Task: estimate the r²SCAN result for Ga5AlN6 (space group P31m, #157) (remark: without LO-TO splitting).
Answer: ω_max(Γ) 707 1/cm

Q: What does GGA-PBEsol give for LuScO3 (space group R3m, #160) (remark: without LO-TO splitting)?
A: The ω_max(Γ) is 624 1/cm.